Relaxed structures from a DFT study of Se on As's site at the Ga core of the 30° Shockley partial in GaAs (F-43m)

They can include metastable forms and reference structures, such as a clean host or a free molecule. Learned potentials proposed many of the starting structures, and made any amorphous part.

The defect in the dipole's cell (As287Ga288Se, charge +1), relaxed in r2SCAN:
576
Lattice="21.4436 -19.6645 0.9696 20.3312 19.6645 -0.8532 0 0 16.0337" pbc="T T T"
As 12.492 9.409 -0.361
Ga 28.726 10.224 -0.287
As 17.193 6.13 -0.184
As 24.151 6.121 -0.152
Ga 19.511 6.94 -0.151
Ga 26.459 6.936 -0.205
As 19.491 9.394 -0.164
As 26.427 9.387 -0.209
Ga 14.822 10.221 -0.234
Ga 21.806 10.213 -0.157
As 14.853 12.679 -0.206
Ga 24.119 13.483 -0.15
As 21.912 2.85 -0.072
Ga 17.257 3.678 -0.118
Ga 24.218 3.667 -0.098
As 21.808 12.665 -0.122
Ga 17.181 13.494 -0.132
As 24.14 15.935 -0.076
Ga 22.024 0.395 0.045
As 17.252 15.946 -0.047
Ga 19.582 16.783 -0.019
As 12.97 -0.458 0.142
Ga 15.215 0.41 0.053
Ga 26.859 -2.858 0.237
Ga 12.989 -2.92 0.288
As 29.293 -6.935 0.401
As 31.641 -3.583 0.394
Ga 10.733 -6.306 0.47
Ga 31.62 -6.064 0.494
As 10.759 -3.897 0.476
As 8.395 -7.007 0.596
Ga 6.104 -2.898 0.72
Ga 33.996 -2.804 0.86
As 6.142 -0.425 0.859
Ga 3.905 0.445 0.966
As 41.225 -0.421 1.099
Ga 38.935 0.412 1.16
As 4.221 2.887 1.204
As 34.162 -0.364 1.279
Ga 6.582 3.689 1.267
As 6.637 6.146 1.369
Ga 34.489 3.747 1.505
As 34.527 6.188 1.535
Ga 8.98 6.932 1.556
Ga 11.325 10.259 1.616
As 11.427 2.809 1.682
As 32.19 2.995 1.674
As 13.686 6.13 1.72
Ga 29.91 6.995 1.672
As 29.891 9.434 1.694
As 9.584 -0.622 1.764
Ga 13.741 3.673 1.796
Ga 27.68 3.677 1.85
As 27.622 6.134 1.79
Ga 16.01 6.945 1.799
As 15.998 9.402 1.783
As 22.964 9.389 1.84
Ga 18.317 10.221 1.829
Ga 25.275 10.205 1.803
As 25.267 12.655 1.833
As 18.432 2.853 1.908
As 25.382 2.855 1.909
Ga 20.743 3.666 1.919
As 20.68 6.121 1.858
Ga 22.993 6.935 1.852
As 18.341 12.673 1.873
Ga 20.66 13.496 1.888
As 23.218 -0.42 2.048
As 30.041 -0.407 1.954
Ga 25.519 0.4 2.009
As 20.712 15.948 1.976
Ga 23.029 16.779 1.957
As 16.277 -0.418 2.114
Ga 11.767 0.395 2.075
Ga 18.575 0.403 2.069
As 18.73 -16.789 2.208
Ga 21.042 -15.957 2.176
As 21.043 -3.687 2.19
Ga 16.41 -2.872 2.217
Ga 23.354 -2.872 2.192
As 21.107 -13.503 2.251
Ga 16.499 -12.67 2.312
Ga 23.427 -12.684 2.261
As 16.502 -10.221 2.335
As 23.45 -10.228 2.289
Ga 18.811 -9.407 2.291
Ga 25.774 -9.414 2.332
As 18.789 -6.955 2.274
As 25.766 -6.957 2.306
Ga 21.101 -6.141 2.257
As 14.117 -3.706 2.307
As 28.05 -3.678 2.284
Ga 30.37 -2.819 2.32
Ga 14.158 -6.16 2.352
Ga 28.09 -6.134 2.377
Ga 9.56 -3.01 2.407
Ga 32.169 0.655 2.376
As 30.449 -10.256 2.484
Ga 11.878 -9.442 2.467
As 11.863 -6.999 2.496
As 32.791 -6.931 2.535
Ga 7.239 -6.198 2.614
As 7.254 -3.755 2.669
Ga 7.497 0.416 2.745
Ga 35.129 -6.144 2.754
As 35.189 -3.689 2.843
Ga 37.544 -2.887 2.936
As 2.835 -0.423 2.975
Ga 0.551 0.423 3.036
As 37.79 -0.436 3.147
Ga 35.507 0.367 3.244
As 7.798 2.829 3.26
As 35.617 2.855 3.46
Ga 10.17 3.588 3.608
As 10.163 6.073 3.594
Ga 33.381 6.988 3.56
As 12.492 9.407 3.65
Ga 31.084 3.846 3.689
As 31.051 6.261 3.679
Ga 12.489 6.932 3.696
Ga 28.74 10.224 3.719
As 14.925 2.851 3.844
As 28.841 2.86 3.841
As 17.185 6.119 3.819
Ga 19.501 6.928 3.847
Ga 26.47 6.946 3.8
As 19.502 9.386 3.833
As 26.432 9.398 3.797
Ga 14.818 10.229 3.766
Ga 21.815 10.225 3.84
As 14.843 12.687 3.806
As 21.917 2.854 3.933
Ga 17.25 3.662 3.891
Ga 24.222 3.666 3.908
As 24.162 6.122 3.851
As 21.823 12.675 3.878
Ga 17.171 13.495 3.872
Ga 24.14 13.494 3.854
As 24.185 15.95 3.929
Ga 22.06 0.399 4.043
Ga 28.912 0.379 3.979
As 17.235 15.946 3.975
Ga 19.563 16.779 3.992
As 19.766 -0.42 4.063
As 26.626 -0.423 4.056
Ga 15.056 0.406 4.087
As 22.185 -16.782 4.173
Ga 17.578 -15.964 4.23
Ga 24.514 -15.951 4.185
As 17.578 -3.692 4.218
As 24.53 -3.693 4.22
Ga 19.879 -2.873 4.185
As 12.732 -0.437 4.198
As 17.64 -13.506 4.298
As 24.585 -13.497 4.269
Ga 19.95 -12.685 4.264
Ga 26.916 -12.683 4.332
As 19.966 -10.228 4.292
Ga 22.282 -9.412 4.289
As 15.329 -6.965 4.341
As 22.265 -6.958 4.271
Ga 17.632 -6.145 4.28
Ga 24.585 -6.146 4.295
Ga 12.942 -2.887 4.3
Ga 26.847 -2.867 4.253
As 13.05 -10.242 4.437
As 26.95 -10.222 4.351
Ga 15.351 -9.414 4.351
As 29.296 -6.931 4.408
As 31.657 -3.581 4.399
Ga 29.283 -9.404 4.459
Ga 10.675 -6.142 4.487
Ga 31.624 -6.062 4.499
As 10.639 -3.663 4.5
As 8.386 -6.993 4.604
Ga 6.175 -2.899 4.721
As 6.419 -0.436 4.817
Ga 34.036 -2.841 4.852
Ga 4.093 0.419 4.937
Ga 32.254 0.65 4.86
As 41.153 -0.423 5.129
Ga 38.865 0.416 5.203
As 4.25 2.874 5.202
As 34.379 -0.43 5.274
Ga 6.598 3.679 5.261
As 6.647 6.14 5.366
Ga 34.511 3.752 5.484
As 34.535 6.192 5.544
As 32.228 2.975 5.638
Ga 8.986 6.932 5.558
Ga 11.323 10.262 5.623
As 11.386 2.786 5.714
As 13.673 6.113 5.734
Ga 29.907 7.004 5.709
As 29.891 9.441 5.714
Ga 13.722 3.647 5.814
Ga 27.673 3.68 5.828
As 27.62 6.137 5.797
Ga 16.003 6.927 5.8
As 15.981 9.388 5.796
As 22.962 9.377 5.835
Ga 25.282 10.202 5.814
Ga 18.271 10.25 5.753
As 25.26 12.649 5.848
As 30.242 -0.35 5.948
As 18.437 2.854 5.914
As 25.377 2.852 5.918
Ga 20.749 3.657 5.928
As 20.69 6.124 5.852
Ga 23.01 6.922 5.86
As 18.347 12.683 5.885
Ga 20.672 13.498 5.883
Ga 23.038 16.785 5.949
Ga 18.594 0.401 6.041
Ga 25.483 0.397 6.047
As 20.719 15.948 5.974
As 16.302 -0.423 6.06
As 23.192 -0.425 6.075
As 18.716 -16.787 6.221
Ga 21.032 -15.955 6.188
As 21.039 -3.689 6.205
Ga 16.412 -2.876 6.21
Ga 23.35 -2.876 6.204
As 21.102 -13.501 6.261
Ga 16.505 -12.668 6.318
Ga 23.421 -12.677 6.271
As 16.504 -10.219 6.348
As 23.45 -10.221 6.298
Ga 18.813 -9.407 6.302
Ga 25.776 -9.406 6.343
As 18.788 -6.954 6.288
As 25.775 -6.948 6.314
Ga 14.164 -6.164 6.346
Ga 21.099 -6.142 6.27
As 14.12 -3.71 6.285
As 28.074 -3.659 6.288
Ga 30.398 -2.782 6.318
Ga 11.627 0.384 6.272
Ga 11.879 -9.445 6.441
As 11.867 -7.004 6.436
Ga 28.102 -6.12 6.384
As 30.45 -10.257 6.49
As 32.785 -6.929 6.545
Ga 7.235 -6.211 6.633
Ga 9.527 -3.008 6.625
As 7.227 -3.772 6.715
Ga 35.12 -6.139 6.773
As 35.172 -3.684 6.878
As 2.873 -0.415 6.914
Ga 7.353 0.436 6.947
Ga 37.522 -2.873 6.957
Ga 0.583 0.423 6.991
As 37.706 -0.417 7.202
As 9.518 -0.615 7.255
Ga 35.409 0.445 7.334
As 7.76 2.855 7.289
As 35.6 2.902 7.481
Ga 10.149 3.605 7.631
As 10.154 6.085 7.606
Ga 33.374 6.993 7.567
Ga 31.087 3.727 7.675
As 31.071 6.18 7.677
Ga 12.486 6.935 7.708
As 12.49 9.409 7.656
Ga 28.729 10.225 7.73
As 28.814 2.884 7.839
As 17.18 6.135 7.833
Ga 26.468 6.934 7.811
As 26.429 9.386 7.808
Ga 14.814 10.231 7.783
As 14.846 12.684 7.811
Ga 28.999 0.439 7.912
As 21.915 2.848 7.945
As 14.948 2.854 7.852
Ga 17.263 3.67 7.899
Ga 24.223 3.659 7.919
As 24.16 6.115 7.865
Ga 19.518 6.834 7.866
Se 19.49 9.397 7.852
Ga 21.91 10.243 7.86
As 21.799 12.678 7.895
Ga 17.169 13.5 7.885
Ga 24.128 13.482 7.866
As 24.138 15.933 7.941
As 26.699 -0.411 8.033
As 17.25 15.95 7.971
Ga 19.583 16.782 7.997
As 19.723 -0.419 8.082
Ga 15.217 0.411 8.07
Ga 22.025 0.392 8.062
As 22.194 -16.783 8.172
Ga 17.579 -15.959 8.247
Ga 24.522 -15.954 8.182
As 17.561 -3.688 8.228
As 24.54 -3.685 8.226
Ga 19.866 -2.872 8.195
As 12.971 -0.456 8.159
As 17.639 -13.502 8.31
As 24.588 -13.5 8.268
Ga 19.95 -12.683 8.275
Ga 26.922 -12.694 8.334
As 19.969 -10.227 8.301
Ga 22.285 -9.41 8.3
As 22.272 -6.955 8.279
Ga 17.62 -6.142 8.29
Ga 24.591 -6.14 8.302
Ga 12.991 -2.918 8.304
Ga 26.859 -2.859 8.253
As 13.029 -10.222 8.446
As 26.951 -10.23 8.357
Ga 15.339 -9.413 8.36
As 15.313 -6.961 8.352
As 29.292 -6.935 8.418
As 31.64 -3.583 8.411
Ga 29.282 -9.408 8.467
Ga 10.735 -6.305 8.486
Ga 31.618 -6.063 8.511
As 10.76 -3.896 8.493
As 8.395 -7.007 8.613
Ga 6.105 -2.9 8.736
Ga 33.994 -2.803 8.877
As 6.142 -0.426 8.876
Ga 3.905 0.445 8.983
As 41.225 -0.422 9.116
Ga 38.934 0.413 9.177
As 4.221 2.886 9.221
As 34.161 -0.363 9.296
Ga 6.582 3.689 9.284
As 6.637 6.146 9.386
Ga 34.489 3.747 9.522
As 34.527 6.189 9.552
Ga 8.981 6.932 9.574
Ga 11.324 10.259 9.635
As 11.428 2.809 9.7
As 32.19 2.995 9.692
As 13.686 6.13 9.739
Ga 29.913 6.995 9.689
As 29.893 9.434 9.711
As 9.585 -0.622 9.78
Ga 13.742 3.671 9.816
As 27.625 6.133 9.808
Ga 16.011 6.936 9.836
As 15.987 9.394 9.795
Ga 25.283 10.206 9.82
As 18.431 2.854 9.929
As 25.384 2.852 9.928
Ga 20.744 3.657 9.936
Ga 27.682 3.675 9.867
As 20.688 6.124 9.894
Ga 23.008 6.924 9.867
As 22.964 9.379 9.876
Ga 18.273 10.251 9.944
As 18.343 12.688 9.885
As 25.266 12.655 9.854
Ga 20.668 13.498 9.924
As 30.041 -0.407 9.971
Ga 25.52 0.398 10.026
As 20.711 15.949 9.994
Ga 23.03 16.778 9.976
As 16.277 -0.417 10.131
As 23.219 -0.422 10.065
Ga 11.768 0.395 10.092
Ga 18.576 0.401 10.086
As 18.731 -16.789 10.225
Ga 21.042 -15.957 10.192
As 21.043 -3.688 10.207
Ga 16.41 -2.872 10.234
Ga 23.355 -2.874 10.209
As 21.107 -13.503 10.268
Ga 16.499 -12.671 10.329
Ga 23.426 -12.684 10.278
As 23.45 -10.228 10.306
Ga 18.812 -9.408 10.307
Ga 25.773 -9.414 10.349
As 18.79 -6.955 10.291
As 25.766 -6.957 10.323
Ga 21.101 -6.141 10.274
As 14.118 -3.705 10.324
As 28.05 -3.678 10.301
Ga 30.37 -2.819 10.337
As 16.503 -10.221 10.352
Ga 14.158 -6.16 10.369
Ga 28.09 -6.134 10.395
Ga 9.56 -3.01 10.424
Ga 32.168 0.655 10.394
As 30.448 -10.256 10.501
Ga 11.879 -9.442 10.483
As 11.864 -6.999 10.512
As 32.789 -6.931 10.552
Ga 7.241 -6.199 10.631
As 7.253 -3.755 10.686
Ga 35.126 -6.141 10.777
Ga 7.497 0.415 10.762
As 35.187 -3.687 10.86
Ga 37.541 -2.885 10.955
As 2.835 -0.423 10.992
Ga 0.551 0.422 11.053
As 37.789 -0.435 11.163
Ga 35.506 0.368 11.261
As 7.798 2.829 11.277
As 35.616 2.856 11.477
Ga 10.17 3.587 11.626
As 10.163 6.073 11.611
Ga 33.381 6.988 11.577
Ga 31.084 3.846 11.706
As 31.051 6.261 11.697
Ga 12.49 6.932 11.718
As 12.494 9.407 11.664
Ga 28.74 10.224 11.734
As 17.185 6.119 11.849
Ga 26.469 6.946 11.817
As 26.432 9.398 11.816
Ga 14.82 10.228 11.802
As 14.843 12.687 11.823
As 14.925 2.851 11.863
As 28.841 2.86 11.859
Ga 17.25 3.662 11.915
Ga 24.222 3.666 11.925
As 24.162 6.122 11.874
Ga 19.501 6.928 11.886
As 19.502 9.386 11.871
Ga 21.814 10.224 11.88
As 21.822 12.674 11.908
Ga 17.171 13.495 11.908
Ga 24.14 13.494 11.877
As 24.185 15.95 11.948
Ga 28.912 0.379 11.997
As 21.917 2.853 11.952
As 17.234 15.947 11.989
Ga 19.562 16.78 12.014
As 19.766 -0.42 12.081
As 26.626 -0.423 12.075
Ga 15.056 0.405 12.105
Ga 22.06 0.398 12.059
As 22.185 -16.782 12.19
Ga 17.578 -15.964 12.248
Ga 24.514 -15.951 12.201
As 17.578 -3.692 12.235
As 24.53 -3.693 12.237
Ga 19.879 -2.873 12.202
As 12.732 -0.437 12.215
As 17.64 -13.506 12.315
As 24.585 -13.497 12.286
Ga 19.95 -12.684 12.281
Ga 26.916 -12.683 12.349
As 19.966 -10.228 12.309
Ga 22.282 -9.412 12.307
As 22.265 -6.958 12.288
Ga 17.632 -6.145 12.296
Ga 24.585 -6.146 12.312
Ga 12.942 -2.887 12.317
Ga 26.847 -2.867 12.27
As 26.95 -10.222 12.368
Ga 15.351 -9.414 12.368
As 15.329 -6.965 12.357
As 29.296 -6.932 12.425
As 31.657 -3.581 12.416
As 13.05 -10.242 12.455
Ga 29.283 -9.404 12.477
Ga 10.674 -6.142 12.504
Ga 31.624 -6.062 12.518
As 10.638 -3.663 12.517
As 8.386 -6.993 12.621
Ga 6.175 -2.899 12.739
As 6.419 -0.436 12.834
Ga 34.036 -2.841 12.871
Ga 32.254 0.65 12.878
Ga 4.093 0.419 12.955
As 41.153 -0.423 13.145
Ga 38.865 0.417 13.22
As 4.25 2.874 13.219
As 34.379 -0.43 13.292
Ga 6.598 3.679 13.277
As 6.647 6.14 13.382
Ga 34.511 3.752 13.501
As 34.535 6.192 13.561
Ga 8.986 6.932 13.575
Ga 11.326 10.261 13.642
As 11.385 2.785 13.731
As 32.228 2.975 13.655
Ga 29.904 7.004 13.727
As 29.889 9.441 13.731
Ga 13.721 3.648 13.833
Ga 27.671 3.682 13.845
As 13.674 6.112 13.752
As 27.617 6.138 13.816
Ga 16.002 6.935 13.836
As 15.995 9.394 13.809
Ga 25.274 10.2 13.832
As 18.437 2.853 13.934
As 25.374 2.854 13.937
Ga 20.747 3.665 13.945
As 20.682 6.121 13.888
Ga 22.995 6.933 13.876
As 22.963 9.386 13.871
Ga 18.315 10.215 13.869
As 25.261 12.648 13.868
As 18.344 12.668 13.897
Ga 20.662 13.495 13.919
As 30.242 -0.35 13.965
As 20.719 15.947 13.992
Ga 23.036 16.785 13.969
As 16.302 -0.424 14.077
As 23.191 -0.423 14.092
Ga 18.593 0.402 14.059
Ga 25.481 0.4 14.064
As 18.716 -16.786 14.238
Ga 21.032 -15.955 14.204
As 21.039 -3.689 14.222
Ga 16.412 -2.877 14.227
Ga 23.35 -2.875 14.221
As 21.102 -13.5 14.278
Ga 16.505 -12.668 14.335
Ga 23.422 -12.676 14.288
As 23.451 -10.221 14.315
Ga 18.812 -9.407 14.319
As 18.788 -6.954 14.305
As 25.775 -6.947 14.331
Ga 21.099 -6.142 14.286
As 14.12 -3.711 14.302
As 28.074 -3.658 14.306
Ga 30.398 -2.782 14.336
Ga 11.627 0.383 14.289
As 16.504 -10.218 14.365
Ga 25.776 -9.406 14.36
Ga 14.163 -6.164 14.363
Ga 28.102 -6.12 14.401
As 30.451 -10.257 14.506
Ga 11.878 -9.445 14.458
As 11.866 -7.004 14.453
As 32.788 -6.93 14.562
Ga 9.527 -3.008 14.642
Ga 7.233 -6.211 14.651
As 7.228 -3.772 14.732
Ga 35.124 -6.142 14.796
As 35.173 -3.685 14.895
As 2.873 -0.414 14.931
Ga 37.523 -2.875 14.976
Ga 0.583 0.423 15.009
Ga 7.353 0.436 14.964
As 37.706 -0.418 15.219
As 9.517 -0.615 15.272
As 7.759 2.855 15.305
Ga 35.41 0.445 15.351
As 35.6 2.901 15.497
Ga 10.148 3.605 15.648
As 10.153 6.084 15.622
Ga 33.372 6.993 15.584
Ga 31.085 3.727 15.692
As 31.07 6.18 15.694
Ga 12.484 6.936 15.724
Ga 28.998 0.44 15.929
As 14.946 2.85 15.869
As 28.813 2.885 15.856
As 19.723 -0.419 16.099
As 26.698 -0.41 16.05
As 22.194 -16.783 16.189
Ga 24.522 -15.954 16.199
As 17.561 -3.688 16.245
As 24.54 -3.684 16.243
Ga 19.865 -2.871 16.212
Ga 17.579 -15.959 16.264
As 17.639 -13.502 16.327
As 24.589 -13.499 16.285
Ga 19.95 -12.683 16.292
As 19.969 -10.227 16.318
Ga 22.285 -9.41 16.316
As 22.271 -6.955 16.296
Ga 17.62 -6.142 16.307
Ga 24.591 -6.139 16.319
Ga 26.922 -12.693 16.35
As 26.952 -10.23 16.374
Ga 15.338 -9.413 16.377
As 15.313 -6.961 16.369
As 13.028 -10.222 16.463
Ga 29.283 -9.408 16.483
